Computed values

[DFT (PBEsol)] LaPt2Sn (R-3m): E_f = -0.89 eV per atom
[hybrid DFT (HSE06)] MoRh₆Al intermetallic (P4/mmm): calculated energy gap = 0.00 eV
[DFT (PBEsol)] Al₅N₂P₂As (R3m), uniaxial [11̄00] strain of -3%: calculated energy gap = 0.00 eV
[PET-MAD-S 1.6+D3(BJ) (machine-learned potential)] SrCdNBr (R3̄m): GH = 28.34 GPa, Young's modulus (Voigt–Reuss–Hill average) = 74.23 GPa, stiffness matrix element C11 = 116.3 GPa, stiffness matrix element C12 = 44.73 GPa, stiffness matrix element C13 = 38.05 GPa, stiffness matrix element C33 = 111.3 GPa
[DFT (PBEsol)] Ti4PtZn (Cmmm): lowest optical phonon frequency at Γ (imaginary shown as negative) = 49.63 1/cm
[r2SCAN-L] W₃Mo₅ intermetallic (P4/mmm): cell volume per atom = 15.9 Å3/atom
[TASK] Ba2TeCl2 (P-3m1): calculated energy gap = 4.46 eV
[TM] MgO₂ (magnesium oxide) (Cmcm): cell volume per atom = 10.1 Å3/atom
[DFT (PBEsol)] ScPd₅S (scandium palladium sulfide) (P4/mmm): length of lattice vector a = 3.950 angstrom, lattice constant c = 6.836 angstrom, theoretical density = 9.481 g/cc, mean NN distance = 2.544 angstrom
[DFT (r2SCAN)] Sc₆PdAuIn₄ intermetallic (I4/mmm): electronic density of states near the Fermi level (within about 0.4 eV) = 0.706 states/eV per atom
[DFT (PBEsol)] Zr₂Si₂TeSe (P4mm), ε_biax = -1% in the (110) plane: electronic density of states near the Fermi level (within about 0.2 eV) = 0.094 states/eV per atom, E(ε) − E(0) = 2.797 meV/atom, average in-plane normal stress (+ tensile, − compressive) = -2.309 GPa
[hybrid DFT (HSE06)] TaNb₂Os₃Rh₆ intermetallic (C2/m): E_f = -0.52 eV per atom
[CHGNet 0.3.0 (machine-learned potential)] Na2Rh (Fm-3m), at 2 GPa: lowest optical phonon frequency at Γ (imaginary shown as negative) = 124.2 1/cm
[N12] PbSn₄SeTe₄ (I4mm): calculated energy gap = 0.27 eV
[hybrid DFT (HSE06)] HgMoN₂ (mercury molybdenum nitride) (P6₃mc): electronic density of states near the Fermi level (within about 0.2 eV) = 0.141 states/eV per atom
[SevenNet-0 (machine-learned potential)] Mo2CoP (Amm2) (remark: doubtful: it relaxed to a cell whose proportions differ from the given one's by over 8%): cell volume per atom = 13.4 Å3/atom